| crystal | symmetry | case | theory | result |
|---|---|---|---|---|
| CoAuSe4 | P21/c | (010) surface, 6.0 Å film | SevenNet-l3i5 (machine-learned potential) | E_surf 0.17 J/m2 |
| antifluorite Rh2As | - | Sn on the As site, 1 in 8 | r²SCAN | substitutional energy 1.16 eV |
| NbZrCN | P3m1 | - | GGA-PBE | B0 263 GPa |
| trigonal In2GaP3 | P3m1 | (11-20) slab, 4.1 Å film | GGA-PBEsol | average nearest-neighbor distance ⟨dNN⟩ 2.390 Å; height difference between the highest and lowest nuclei in the film 2.655 Å; separation of the closest pair of atoms 2.287 Å |